Calculated properties

crystal; case; theory; remark; core-level C 1s binding energy (from the Fermi level, calibrated to one measured line) [eV]
pristine iridium (111) substrate; "C atom (bonded to 3 H and N; one of 6 alike) of intact adsorbed SiH(NMe2)3, adsorbed at an areal density of 0.98/nm²"; RPBE ΔSCF on r2SCAN+rVV10 geometries; "its lab check passed, but had no case like this; at best metastable, as a reacted form is lower"; 285.25
pristine molybdenum (110) substrate; "C atom (in C2H5; bonded to 2 H and C, and to 3 Mo of the surface) of reacted AlEt3 (split into C4H10Al (on Mo) and C2H5 (on Mo)), adsorbed at an areal density of 0.89/nm²"; PBEsol ΔSCF on r2SCAN+rVV10 geometries; "its lab check passed, but had no case like this; other products may be lower"; 284.86